Relaxed structures from a DFT study of these cases:
- Hf(NO3)4 adsorbed on a full inhibitor layer of butanethiol (bound by BuSH → C4H9S* + ½ H2; 6.1 per nm²) on bare W(110)
- the reaction Hf(NO3)4 → HfN4O12* (with its ring open) at a full inhibitor layer of butanethiol (bound by BuSH → C4H9S* + ½ H2; 6.1 per nm²) on bare W(110)
- the reaction [C4H9S]* + Hf(NO3)4 → NO3* + [C4H9S]Hf(NO3)3 at a full inhibitor layer of butanethiol (bound by BuSH → C4H9S* + ½ H2; 6.1 per nm²) on bare W(110)
- Hf(NO3)4 adsorbed on a full inhibitor layer of butanethiol (bound by BuSH → C4H9S* + ½ H2; 6.1 per nm²), less one molecule per cell, on bare W(110)
- the reaction Hf(NO3)4 → HfN4O12* (with its ring open) at a full inhibitor layer of butanethiol (bound by BuSH → C4H9S* + ½ H2; 6.1 per nm²), less one molecule per cell, on bare W(110)
- the reaction [C4H9S]* + Hf(NO3)4 → NO3* + [C4H9S]Hf(NO3)3 at a full inhibitor layer of butanethiol (bound by BuSH → C4H9S* + ½ H2; 6.1 per nm²), less one molecule per cell, on bare W(110)

They can include metastable forms and reference structures, such as a clean host or a free molecule. Learned potentials proposed many of the starting structures, and made any amorphous part.

A slab (C28H63NO3S7W84), relaxed in r2SCAN+rVV10 with the first 42 atoms held:
186
Lattice="12.9382 0 0 -5.9863 11.47 0 0 0 32.5" pbc="T T F"
W 3.862 0.273 6
W 11.586 0.819 6
W 6.373 1.365 6
W 1.159 1.912 6
W 8.883 2.458 6
W 3.669 3.004 6
W -1.545 3.55 6
W 6.179 4.096 6
W 0.965 4.643 6
W 8.69 5.189 6
W 3.476 5.735 6
W -1.738 6.281 6
W 5.986 6.827 6
W 0.772 7.374 6
W 8.497 7.92 6
W 3.283 8.466 6
W -1.931 9.012 6
W 5.793 9.558 6
W 0.579 10.104 6
W -4.635 10.651 6
W 3.09 11.197 6
W 0 0 8.235
W 7.724 0.546 8.235
W 2.51 1.092 8.235
W 10.235 1.639 8.235
W 5.021 2.185 8.235
W -0.193 2.731 8.235
W 7.531 3.277 8.235
W 2.317 3.823 8.235
W 10.042 4.37 8.235
W 4.828 4.916 8.235
W -0.386 5.462 8.235
W 7.338 6.008 8.235
W 2.124 6.554 8.235
W -3.09 7.101 8.235
W 4.635 7.647 8.235
W -0.579 8.193 8.235
W 7.145 8.739 8.235
W 1.931 9.285 8.235
W -3.283 9.832 8.235
W 4.441 10.378 8.235
W -0.772 10.924 8.235
W -1.747 6.284 10.447
W 3.866 0.271 10.466
W 11.597 0.817 10.472
W 6.365 1.37 10.453
W 1.164 1.915 10.467
W 8.876 2.454 10.489
W 3.69 2.995 10.457
W -1.546 3.553 10.496
W 6.17 4.104 10.467
W 0.966 4.624 10.466
W 8.688 5.187 10.453
W 3.479 5.744 10.471
W 5.978 6.819 10.47
W 0.762 7.365 10.491
W 8.493 7.922 10.465
W 3.281 8.467 10.479
W -1.931 9.013 10.468
W 5.79 9.543 10.479
W 0.579 10.115 10.494
W -4.63 10.654 10.472
W 3.108 11.199 10.489
W 4.994 2.184 12.637
W -0.207 2.692 12.648
W 7.526 3.334 12.648
W 2.322 3.791 12.632
W 10.037 4.392 12.622
W 2.136 6.51 12.567
W -3.109 7.109 12.627
W -0.597 8.154 12.638
W 7.161 8.748 12.615
W 4.45 10.404 12.643
W 6.944 11.462 12.634
W 7.701 0.61 12.734
W 2.534 1.074 12.668
W 4.801 4.948 12.692
W 7.316 6.011 12.652
W 4.608 7.638 12.746
W -3.304 9.839 12.667
W -0.739 10.914 12.675
W 10.268 1.649 12.801
W -0.418 5.461 12.779
W 1.928 9.269 12.756
O 3.567 9.012 13.906
O 0.235 9.541 13.877
S 0.753 4.055 14.41
N 7.267 0.606 14.528
S 9.151 3.134 14.517
S -1.515 6.821 14.534
S 11.196 0.217 14.605
S 6.491 7.31 14.553
S 4.542 3.499 14.666
S -3.524 11.152 14.736
H -1.181 10.87 15.418
H 3.13 10.96 15.505
H 8.494 8.155 15.593
O 7.047 0.63 15.707
H 4.218 1.049 15.658
H 6.517 4.485 15.714
C -2.021 11.465 15.787
H -2.113 4.23 15.856
H 9.258 5.055 15.943
H 0.349 7.412 15.915
C 7.454 8.147 15.932
H -0.834 8.727 15.864
H 0.856 1.719 16.046
C 5.792 3.732 16.03
C 9.753 4.082 16.004
C -0.714 7.652 16.006
H 4.697 9.037 16.002
H 7.101 9.179 15.976
C 4.094 11.095 15.987
H 6.294 2.767 16.144
C 0.818 3.851 16.254
H -0.726 2.371 16.408
H 1.869 4.018 16.501
H 10.008 0.479 16.665
C 0.338 2.472 16.651
H 0.212 4.656 16.677
C 4.503 9.839 16.719
H 2.453 9.297 17.057
H 4.611 5.133 17.15
H 7.759 6.43 17.179
C 7.26 7.406 17.24
C -2.313 11.159 17.244
H 9.91 2.349 17.256
H 8.359 3.156 17.347
C 9.437 3.336 17.283
C 5.04 4.133 17.287
C -1.315 7.169 17.305
H -2.378 7.437 17.34
H 5.418 10.003 17.298
H 4.189 3.453 17.428
H -1.279 6.076 17.356
H 6.196 7.197 17.395
H -2.478 10.082 17.379
H 2.736 0.179 17.535
H 3.799 7.292 17.685
C 3.367 9.412 17.652
H 0.407 0.038 17.871
H -0.255 11.132 17.889
H 4.976 1.232 17.957
C 0.566 2.179 18.131
C 4.798 0.17 18.157
H 1.643 2.207 18.341
H -4.095 8.454 18.268
H 11.847 0.807 18.388
H 6.757 4.772 18.427
C 3.668 8.117 18.391
C 7.794 8.188 18.437
H -0.586 8.849 18.434
H 3.163 10.215 18.37
C -0.005 0.82 18.515
C 5.898 4.103 18.547
C 9.919 4.082 18.522
H -1.932 4.212 18.46
H 9.495 5.093 18.528
H 0.46 7.448 18.481
C -0.591 7.757 18.513
H 7.255 9.14 18.508
H 0.114 2.964 18.748
H 6.308 3.094 18.672
H 4.587 8.202 18.978
H 2.861 7.846 19.076
H 0.217 0.561 19.552
C -1.504 11.441 19.632
H 4.687 5.5 19.68
H 8.223 6.488 19.721
C 7.654 7.421 19.745
H 10.009 2.358 19.831
C 9.563 3.356 19.812
C 5.105 4.495 19.787
C -1.22 7.331 19.832
H 3.574 0.511 19.913
H 8.481 3.236 19.907
H 4.27 3.807 19.946
H -1.2 6.244 19.944
H 6.61 7.159 19.935
H -2.265 7.647 19.887
H -1.667 10.385 19.865
H 5.295 0.33 20.267
H 8.011 8.007 20.595
H 9.921 3.899 20.689
H 5.725 4.484 20.685
H -0.695 7.765 20.685

A molecule (C4H9HfN3O9S), relaxed in r2SCAN+rVV10:
27
C4H9HfN3O9S
C 1.055 3.656 -1.228
C 0.525 2.34 -0.675
C -0.99 2.236 -0.787
C -1.577 0.953 -0.221
S -1.078 -0.517 -1.225
H 0.63 4.507 -0.691
H 2.14 3.715 -1.141
H 0.798 3.768 -2.283
H 0.817 2.231 0.375
H 0.982 1.504 -1.213
H -1.45 3.067 -0.239
H -1.294 2.346 -1.832
H -2.666 0.967 -0.252
H -1.267 0.802 0.813
Hf -0.006 -2.048 0.257
O 0.468 -3.633 -1.117
N -0.597 -4.349 -0.86
O -0.836 -5.374 -1.401
O -1.336 -3.806 0.041
O 2.112 -1.754 -0.036
N 2.202 -0.699 0.725
O 3.208 -0.094 0.886
O 1.075 -0.394 1.264
O -1.399 -1.668 1.892
N -0.745 -2.364 2.771
O -1.093 -2.489 3.898
O 0.323 -2.9 2.281
